DFT results

[OFR2] rhombohedral RhIr₃Sr₂ (R3̄m): energy of formation = -0.28 eV per atom
[DFT-PBEsol] ZrTiSb2 (P21), neutral Zr-on-Sb antisite (next to 6 Sb, 3 Ti and 4 Zr), 32-atom cell: density of states within about 0.4 eV of the Fermi level = 0.669 states/eV per atom
[hybrid DFT (HSE06)] hexagonal Ti₄C₂SSe (P6̄m2), (112̄0) slab, 6.4 Å slab: calculated band gap = 0.00 eV
[DFT-PBEsol] orthorhombic CuAgSr₂As₂ (Amm2): volume = 23.1 Å³ per atom